First-principles data

| crystal | system | method | remark | result |
|---|---|---|---|---|
| a-SiO2 terminated by OH at an areal density of 4.1 nm⁻² | band of the Si-O stretch of OH bonded to Si (mixed with the Si-O stretch of O bonded to Hf and Si; motion of the slab's own bonds; 2 modes per cell) at the reacting site after the step O-H* + O-Hf(C5H5)(NMe2)2* → (O)2Hf(C5H5)(NMe2)* + HNMe2 (earlier: HfCp(NMe2)3 binds at O-H and loses NMe2 as HNMe2), in-plane cell area of 1.5 nm² | rev-vdW-DF2 | one small patch, and a learned potential made the glass; the product may have lower forms | average length of the stretching bonds 1.620 Å |
| TiCl4(ad) + Al(N(CH3)2)2(ad) → TiCl3(ad) + Al(N(CH3)2)2Cl(ad) on Al3Ti(110) (Al-terminated) | - | harmonic transition-state theory on RPBE//rev-vdW-DF2 | - | log10(kf/s⁻¹) at 200 °C, per site at unit coverages 2.9; log10(kf/s⁻¹) at 300 °C, per site at unit coverages 4.6; log10(kf/s⁻¹) at 400 °C, per site at unit coverages 5.8; log10 of the reverse rate coefficient in s⁻¹ per surface site at 300 °C, for unit coverages of the reacting species 5.4 |
| amorphous indium gallium zinc oxide with an atomic ratio of In:Ga:Zn = 3:1:1 | O atom (bonded to 1 In, 1 Ga and 1 Zn; 3.30 Å from the defect) at an O vacancy (charge 0; the missing O was bonded to 2 In and 2 Zn; nearest metals In at 1.7 Å, Zn at 2.1 Å, In at 2.2 Å, Zn at 2.6 Å and Ga at 3.2 Å) | HSE06 on r2SCAN geometries | such values missed their lab check; a learned potential made the glass | C_Q(¹⁷O) 4.79 MHz |
| a-Si3N4 with an areal density of 4.3 per nm² for NH2 and 4.3 per nm² for NH | reaction N-H* + HfCl4 → N-HfCl3* + HCl, A = 1.16 nm² per cell | r2SCAN+rVV10 | not checked against measurements; its edge-sharing tetrahedra may be unusually reactive; one patch of a glass that a learned potential made; the slab has a lower form | final-state energy with products adsorbed, relative to reactants at infinite separation -1.29 eV; energy of the separated products relative to the separated reactants -0.81 eV; energy cost of desorbing the volatile by-product 0.48 eV |
| amorphous In-Ga-Zn oxide (In:Ga:Zn = 1:1:2) | O atom (bonded to 1 In and 3 Zn; 2.89 Å from the defect) at interstitial H (charge +1; as a hydroxyl; nearest metals Zn at 2.3 Å, Zn at 2.6 Å, Zn at 2.6 Å, In at 2.7 Å and In at 2.8 Å) | LAK on r2SCAN geometries | such values missed their lab check; a learned potential made the glass; the sign means little, as η is near 1 | C_Q(¹⁷O) -2.21 MHz |
| P21/c monoclinic Hf0.5Zr0.5O2 with 6.25% Gd and 3.12% Ce cation-site substitution and 1.56% compensating O-site vacancies | fully relaxed, single Zr15Hf14Gd2CeO63 SQS | HSE06 hybrid DFT | - | direction-averaged clamped-strain static permittivity 18.5; ε_min^S (static, smallest principal value) 16.1; intermediate principal value of the clamped static dielectric tensor 18.8; maximum principal static dielectric constant, strain-clamped 20.6 |
| amorphous InGaZnO4 (a-InGaZnO4) | Ga atom (bonded to 4 O; 3.23 Å from the defect) at interstitial H (charge -1; as H on metal; nearest metals In at 1.8 Å, Zn at 2.0 Å, Ga at 2.9 Å, Ga at 3.0 Å and Ga at 3.2 Å) | LAK on r2SCAN geometries | such values missed their lab check; a learned potential made the glass; usually not the lowest form at this charge; includes a lasting rearrangement of the glass | ⁷¹Ga quadrupole coupling constant (C_Q) 15.1 MHz |
| MoOCl4 adsorbed on the fluorinated m-HfO2(-111) surface with a surface F density of 18.3 nm⁻² | adsorbed as the whole molecule, 0.76 per square nanometre | HSE06-D3//r2SCAN+rVV10 | not checked against measurements; the surface is metastable, as it has a lower form | Ead (negative values indicate attraction to the surface) -0.92 eV |